First-principles data

AgCuAl [Imm2], (100) surface, 7.6 Å film by r2SCAN+rVV10 → vacuum work function 4.2 eV
In3P2As [P3m1], (11-20)-oriented surface, 6.4 Å film by DFT (r2SCAN) → calculated Eg^dir 1.149 eV
HfTiC2 [R-3m], neutral titanium on the hafnium site, 28-atom cell by DFT (r2SCAN) → average DOS within approximately ±0.4 eV of the Fermi level 0.140 states/eV per atom
GeSi5N8 [Pm], neutral N vacancy (site 1 of 8), 28-atom cell by DFT-PBEsol → average outward relaxation of the first-neighbor shell around the defect -0.084 Å, max. displacement of host atoms 0.438 Å